Computed values

We ran RPBE on the isolated Al adatom on Co(0001) at an A step (square microfacet) and found that its nearest-neighbor Co distance at the step foot is 2.46 Å, its Bader atomic charge at the step foot is 0.96 e and its magnitude of the Hirshfeld spin moment at the step's foot is 0.13 μB.